Calculations on a Si substitutional on Sn in orthorhombic perovskite CdSnO₃ (substituted fraction x = 1/8) with r2SCAN yield a lattice constant a of 5.542 Å, a lattice constant b of 7.820 Å, a lattice constant c of 5.426 Å, a mean distance from the doped site to its 6 nearest neighbours of 1.858 Å and a change in volume per atom of -2.974 %.

With PBEsol+DMFT, we obtain for MnAu2Sn6 [Immm] a largest lasting moment of a d shell in the paramagnet of 2.687 μB and a largest instantaneous moment of a d shell of 3.031 μB.

Calculations on MnTa₂F₁₂ [P1̄, No. 2] with rVV10 yield a shear modulus (Hill average) of 12.32 GPa, a Young's modulus (Hill average) of 30.34 GPa, a largest spin moment on one atom of 4.362 μB and a Poisson's ratio (Hill average) of 0.231.

With HSE06, we obtain for a Cd substitutional on Zn in Zr₄ZnInC₂ [P6̄m2, No. 187] (substituted fraction x = 1/4) a density of states within about 0.4 eV of the Fermi level of 0.409 states/eV per atom.

With PBEsol+DMFT, we obtain for a Ti substitutional on Sr in orthorhombic SrHfO₃ [Pnma, No. 62] (substituted fraction x = 1/8) a largest lasting moment of a d shell in the paramagnet of 1.931 μB and a largest instantaneous moment of a d shell of 2.026 μB.

With PBEsol+SOC, we obtain for a Lu substitutional on Sn in Ti₃Sn [Pm3̄m, No. 221] (substituted fraction x = 1/8) a substitution energy of 2.18 eV.

Calculations on CdPbP₂ [I4̄2d, No. 122] with LAK yield a volume of 28.5 Å³ per atom.

Calculations on a neutral Cr vacancy in CrMn₂Si [P4/mmm, No. 123] (32-site supercell) with PBEsol+DMFT yield a largest lasting moment of a d shell in the paramagnet of 0.771 μB and a largest instantaneous moment of a d shell of 2.093 μB.

With r2SCAN+rVV10, we obtain for a neutral La vacancy (next to 1 Ni and 6 Pt) in La₄Pt₃Ni [Pmm2, No. 25] (32-site supercell) a density of states within about 0.4 eV of the Fermi level of 0.674 states/eV per atom.

Calculations on Sc₂SbTe [R3m, No. 160] with LDA yield a density of states within about 0.4 eV of the Fermi level of 0.565 states/eV per atom.

With PBEsol+DMFT, we obtain for the (101̄0) face of Hf₂Mn₃Fe [P6₃/mmc, No. 194] (thickness t = 4.2 Å) a largest lasting moment of a d shell in the paramagnet of 3.677 μB and a largest instantaneous moment of a d shell of 3.797 μB.

With HSE12, we obtain for Cs₂AgRhF₆ [Fm3̄m, No. 225] a calculated smallest direct gap of 4.496 eV.